Calculated properties

2H-MoTe2 (space group P63/mmc); rev-vdW-DF2; frequency of the lowest Γ-point optical mode (negative values denote imaginary frequencies) 24.60 cm-1
BaCaSn2O6 (space group Amm2), cell parameters taken from BaCaTi2O6; GGA-PBEsol; frequency of the lowest Γ-point optical mode (negative values denote imaginary frequencies) -95.19 cm-1; average high-frequency dielectric constant 4.238; direction-averaged n(0) 2.059